thermal ALD of ZrSi2 onto the Si-terminated ZrSi2(021) substrate (c < a < b axis convention) from Zr(N(CH3)2)4, then SiH3CH3, doses: 10 Pa for 2 s then 100 Pa for 10 s, with 5 s purges by a mean-field microkinetic model on rev-vdW-DF2 (worse than guessing on published processes) (remark: this model missed its lab check; growth from the precursor alone may be false; the model has no sink for the precursor's carbon, so any that stays limits growth; saturation is unsure, as dense layers rebuild the surface; no growth of ZrSi2, with solid ZrC favoured; that may be false, as this functional puts deposition too far uphill; not yet steady) -> net number of Si atoms deposited per unit area per cycle at 200 °C 0.00 atoms/nm², net number of Zr atoms deposited per unit area per cycle at 200 °C 0.048 atoms/nm²
thermal ALD of TiSi2 on Si-terminated C54 TiSi2(111) using TiF4 followed by SiH3N(CH3)2, doses: 10 Pa for 2 s then 100 Pa for 10 s, with 5 s purges by a mean-field microkinetic model on optB88-vdW//rev-vdW-DF2 (worse than guessing on published processes) (remark: this model missed its lab check; some by-products' volatility is assumed; saturation is unsure, as dense layers rebuild the surface; no growth of TiSi2, with solid C favoured; that may be false, as this functional puts deposition too far uphill; not yet steady) -> net number of Si atoms deposited per unit area per cycle at 400 °C 0.046 atoms/nm², net number of Ti atoms deposited per unit area per cycle at 400 °C 0.023 atoms/nm²